With r²SCAN, we obtain for orthorhombic LuFe2GeC (Cmcm) a maximum atomic magnetic moment μ_max of 1.90 μB, a volume magnetization μ0M of 0.00 T, an absolute DOS spin polarization at EF of 0.00 % and an E(lowest non-FM order) − E(FM) of -165 meV per magnetic atom.